Simulation summary

Crystal, Symmetry, System, Functional, Remark, Result
argutite (GeO2), -, "substitutional aluminum impurity at the germanium site, charge 0, spin 1/2, about Cs symmetry, nucleus: O with 3 Ge at 1.86 to 1.92 Å, 2.65 Å from the atom with the most spin, mean of 2 alike", r2SCAN on HSE06 geometries, in a test radical the isotropic part was over 25% off the all-electron value, isotropic ¹⁷O hyperfine coupling a -2.83 MHz; axial ¹⁷O hyperfine coupling b (A∥ = a + 2b) -5.09 MHz
rutile TiO2, P4_2/mnm, "substitutional aluminum impurity at the titanium site, charge +1, spin 1, about Cs symmetry, nucleus: O with 3 Ti at 1.92 to 2.04 Å, 2.75 Å from the atom with the most spin, mean of 2 alike", hybrid DFT (HSE06), -, isotropic ¹⁷O hyperfine coupling a -5.46 MHz; axial ¹⁷O hyperfine coupling b (A∥ = a + 2b) 2.36 MHz; quadrupole coupling eQVzz/h of ¹⁷O -1.70 MHz; field-gradient asymmetry η 0.89; net spin on the atom (in its Voronoi cell) 0.050 electrons; net s spin on the atom (in its PAW sphere) 0.002 electrons
bixbyite Y2O3, -, "interstitial oxygen, charge +1, spin 1/2, about C1 symmetry, nucleus: O with 4 Y at 2.25 to 2.32 Å, 2.75 Å from the atom with the most spin", hybrid DFT (HSE06), -, isotropic ¹⁷O hyperfine coupling a -1.10 MHz; axial ¹⁷O hyperfine coupling b (A∥ = a + 2b) -3.64 MHz; quadrupole coupling eQVzz/h of ¹⁷O -0.82 MHz; field-gradient asymmetry η 0.55; net spin on the atom (in its Voronoi cell) 0.019 electrons; net p spin on the atom (in its PAW sphere) 0.017 electrons
wurtzite ZnO, -, "vacant zinc site, charge +1, spin 3/2, about C3v symmetry, nucleus: O with 4 Zn at 1.95 to 1.98 Å, 3.04 Å from the atom with the most spin, mean of 6 alike", PBEsol on HSE06 geometries, -, isotropic ¹⁷O hyperfine coupling a -0.17 MHz; axial ¹⁷O hyperfine coupling b (A∥ = a + 2b) -1.87 MHz; quadrupole coupling eQVzz/h of ¹⁷O -0.48 MHz; net spin on the atom (in its Voronoi cell) 0.042 electrons
monoclinic HfO2, -, "substitutional arsenic impurity at the oxygen site, charge 0, spin 1/2, on the O site with 3 Hf at a mean 2.08 Å, about C1 symmetry, nucleus: O with 3 Hf at 2.02 to 2.27 Å, 2.64 Å from the atom with the most spin", DD-PBE0 on HSE06 geometries, this charge is never the stable one, isotropic ¹⁷O hyperfine coupling a -19.3 MHz; axial ¹⁷O hyperfine coupling b (A∥ = a + 2b) -11.1 MHz; quadrupole coupling eQVzz/h of ¹⁷O 0.76 MHz; net spin on the atom (in its Voronoi cell) 0.071 electrons
α-quartz SiO2, P3_221, "substitutional gallium impurity at the silicon site, charge 0, spin 1/2, about C1 symmetry, nucleus: O with 1 Si at 1.69 Å and 1 Ga at 2.00 Å, with the most spin", PBEsol on HSE06 geometries, "HSE06, which gave the structure, may spread the hole too far", isotropic ¹⁷O hyperfine coupling a -20.2 MHz; axial ¹⁷O hyperfine coupling b (A∥ = a + 2b) -83.1 MHz; quadrupole coupling eQVzz/h of ¹⁷O -7.22 MHz; net spin on the atom (in its Voronoi cell) 0.562 electrons
monoclinic Ga2O3, -, "carbon-vacancy pair (C_O–Va_O), charge +1, spin 1/2, on the O site with 3 Ga at a mean 1.91 Å and the O site with 4 Ga at a mean 2.01 Å, about Cs symmetry, nucleus: O with 4 Ga at 1.87 to 2.18 Å, 2.83 Å from the atom with the most spin, mean of 2 alike", hybrid DFT (HSE06), this charge is never the stable one, isotropic ¹⁷O hyperfine coupling a -8.14 MHz; axial ¹⁷O hyperfine coupling b (A∥ = a + 2b) -2.86 MHz; net spin on the atom (in its Voronoi cell) 0.017 electrons; net s spin on the atom (in its PAW sphere) 0.001 electrons; net p spin on the atom (in its PAW sphere) 0.011 electrons
InGaZnO4, P2/m, "nitrogen-zinc pair (N_O–Zn_Ga), Ga and Zn ordered in rows, charge +1, spin 1/2, on the O site with 2 Ga and 2 Zn at a mean 1.99 Å, about Cs symmetry, nucleus: O with 1 N at 1.35 Å and 1 In at 2.14 Å, 1.35 Å from the atom with the most spin", hybrid DFT (HSE06), this charge is never the stable one, isotropic ¹⁷O hyperfine coupling a -34.2 MHz; axial ¹⁷O hyperfine coupling b (A∥ = a + 2b) -58.9 MHz; quadrupole coupling eQVzz/h of ¹⁷O -11.1 MHz; field-gradient asymmetry η 0.69; net spin on the atom (in its Voronoi cell) 0.336 electrons; net s spin on the atom (in its PAW sphere) 0.006 electrons